Computed values

Crystal & Space group & Case & expt. & Method & Remark & Result \\
\hline
β-cobalt(001) surface & - & t$_{film}$ = 3.5 Å & Co (fcc, Fm-3m): work function = 5 eV & revPBE & - & WF 4.11 eV \\
Al2PSb & R3m & neutral F interstitial, 28-atom cell, from the pure elements & - & PET-MAD-S 1.6 (machine-learned potential) & - & E$_f$ -3.41 eV \\
SnSiO4 & P-421m & neutral Si vacancy, 24-atom cell & - & DFT-PBEsol & - & net μ$_{spin}$ per cell 3.965 Bohr magnetons; highest spin magnetic moment among all atomic sites 0.529 Bohr magnetons \\
NiCuAl$_2$(110) surface & P4/mmm & t$_{film}$ = 8.3 Å & - & optB86b-vdW & doubtful: it includes the strain energy of another functional's geometry & specific surface energy 1.54 J m-2 \\
Ta2AsP & Imm2 & (010) surface, 6.8 Å film & - & DFT (LDA) & - & calculated VBM–CBM gap 0.00 eV \\
GaS & - & sheet & - & HSE06@PBE & - & ionization potential 6.80 eV \\
Li$_4$RhH$_4$(001) surface & I4/m & t$_{film}$ = 4.0 Å & - & DFT-PBEsol & - & density of states N(E) averaged over approximately E$_F$ ± 0.2 eV 0.237 states/eV per atom \\
zinc blende aluminum arsenide(110) surface & F$\bar{4}$3m & t$_{film}$ = 10.0 Å & AlAs (F-43m): electron affinity = 3.5 eV (300 K) & DFT-r2SCAN & - & EA 4.44 eV \\